First-principles data

We ran r²SCAN+SOC on a neutral Hf vacancy (site 1 of 3) in Hf5Ru4Zn in P4/mmm (40-atom cell, from the pure elements) (remark: doubtful: it includes the strain energy of another functional's geometry) and found that its formation energy is 4.5 eV.

We ran r²SCAN+D3(BJ)-ATM+SOC on the (100) surface of SrAu3Si2 in C2/m (14.6 Å film) (remark: doubtful) and found that its DOS within ~0.2 eV of E$_F$ is 0.262 states/eV per atom.

We ran HISS on the (100) surface of YPt2GaGe in P4/nmm (6.2 Å film) (remark: doubtful: it includes the strain energy of another functional's geometry) and found that its E$_{surf}$ is 1.4 J m-2.

We ran HSEsol on a (110)-oriented Sc$_4$AgZn surface in #123 (9.2 Å film) and found that its theoretical electronic band gap is 0.0 eV.

When a (010)-oriented MgBe$_2$S$_3$ surface in #9 (16.4 Å film) is calculated with LAK, the EA is 2.4 eV.

When SnSiS$_3$ in #161 is calculated with r²SCAN+rVV10 (remark: doubtful: the cell and its end members may not have kept one structure), the ΔE$_{mix}$ vs. R$\bar{3}$ Si$_2$S$_3$ and R$\bar{3}$ Sn$_2$S$_3$ is -100.3 meV atom⁻¹.

We ran r²SCAN+rVV10 on a (100)-oriented Ta$_2$VSi$_2$ surface in #127 (12.9 Å film) and found that its work function φ is 4.5 eV.

When a (100)-oriented CaCo$_2$P$_2$ surface in #129 (11.5 Å film) is calculated with HISS, the work function φ is 3.8 eV.

We ran HSE06 on In substituting for Pb (site 1 of 2) in PbCdSe2 in C2/m (1 in 12) and found that its theoretical maximum gap around the Fermi energy is 0.597 eV and its theoretical HOMO-LUMO energy gap ΔE$_{HL}$ is 0.000 eV.

When a silicon substitutional on aluminum (site 1 of 3) in InAl$_5$ in #123 (1 in 20) is calculated with LDA, the DOS within ~0.4 eV of E$_F$ is 0.406 states/eV per atom.

When BaSrBiAt in #160 is calculated with rMS-RPBEl, the theoretical minimum direct band gap is 1.226 eV.

We ran LDA on a (010)-oriented Sc$_2$CoSiGe surface in #12 (3.9 Å film) and found that its DOS within ~0.2 eV of E$_F$ is 0.986 states/eV per atom.

We ran SCAN+rVV10 on a (110)-oriented SrPdTe surface in #109 (9.4 Å film) and found that its EA is 3.2 eV.

We ran HISS on a (100)-oriented TiVO$_4$ surface in #51 (7.6 Å film) and found that its ionization potential (IP) is 7.0 eV.

We ran SevenNet-l3i5 (machine-learned potential) on neutral antisite gallium on the arsenic sublattice (next to 4 Ga) in Ga$_5$AlAs$_2$Sb$_4$ in #8 (36-atom cell, from the pure elements) and found that its formation energy is 0.9 eV.

We ran PBEsol on a (010)-oriented LaCoAl surface in #12 (6.6 Å film) and found that its work function φ is 3.3 eV.

When a neutral germanium interstitial in ordered Sn$_{0.5}$Ge$_{0.5}$ in #160 (32-atom cell) is calculated with rSCAN, the DOS within ~0.4 eV of E$_F$ is 0.136 states/eV per atom.

When a (010)-oriented Bi$_3$SbTe$_2$ surface in #15 (20.9 Å film) is calculated with vdW-DF-cx (remark: doubtful: it includes the strain energy of another functional's geometry), the E$_{surf}$ is 0.5 J m-2.

When a free-standing 2D crystal of kermesite (antimony oxysulfide) in #2 (2 layers) is calculated with r²SCAN+D3(BJ), the cleavage energy is 0.4 J m-2.

We ran N12 on a lead substitutional on tin in Sc$_5$Ga$_2$Sn in #69 (1 in 4) (remark: doubtful: it includes the strain energy of another functional's geometry) and found that its substitution energy E$_{sub}$ is 0.8 eV.

When the (010) surface of GdRu2B2 in Fddd (4.4 Å film) is calculated with PBEsol, the magnetic moment is 1.4 μB per atom.

When the (110) facet of CuMoO$_4$ (copper(II) molybdate) in #63 (9.6 Å film) is calculated with HSE06 (remark: doubtful), the EA is 4.0 eV.

We ran r2SCAN on a chlorine substitutional on tellurium (site 3 of 4) in Cd$_5$ZnTe$_6$ in #146 (1 in 12) and found that its theoretical HOMO-LUMO energy gap ΔE$_{HL}$ is 0.000 eV.

We ran HSE06 on In$_4$Al$_4$As$_5$PSb$_2$ in #1 and found that its formation enthalpy is -0.4 eV per atom.

We ran PBEsol on a (11$\bar{2}$0)-oriented MnFeCoNi surface in #156 (4.9 Å film) (remark: doubtful: the cells may differ in a second way, such as a distortion that only some of them made, so their differences needn't come from the stated change) and found that its magnetic moment is 1.7 μB per atom.

We ran HSE06 on the (010) surface of Sc3Rh in Pnma (4.2 Å film) and found that its work function φ is 2.7 eV.

We ran r2SCAN on the (110) surface of UAs in Pm-3m (12.2 Å film) and found that its work function φ is 3.7 eV.

When a (101)-oriented theta-Al$_2$Cu surface in #140 (7.5 Å film) is calculated with LDA, the work function φ is 4.7 eV.

We ran HSE12s on a (010)-oriented NbFeGe surface in #62 (7.6 Å film) (remark: doubtful) and found that its work function φ is 4.3 eV.

When a rhodium substitutional on germanium in thortveitite-type indium germanate in #12 (1 in 8) is calculated with HSE06, the theoretical maximum gap around the Fermi energy is 2.405 eV, the theoretical HOMO-LUMO energy gap ΔE$_{HL}$ is 2.405 eV, the total spin moment per cell is 1 μ_B and the maximum local spin moment is 0.545 μ_B. Measurements on undoped In2Ge2O7 (C2/m) find a band gap of 4.43 eV.

When Ca$_2$Mg$_2$Ag$_5$Au$_3$In$_4$ in #8 is calculated with r2SCAN, the atomic volume is 20 Å³ per atom.

We ran PBEsol on ScBiS$_3$ in #11 and found that its bulk elastic modulus is 35 GPa.